Within r²SCAN, Ag<sub>3</sub>LaSr (Cmcm, No. 63) is found to have a formation energy per atom of -0.26 eV per atom. BaSb2Te4 (Fdd2) was studied in r2SCAN+rVV10, where its formation energy per atom equals -0.61 eV per atom.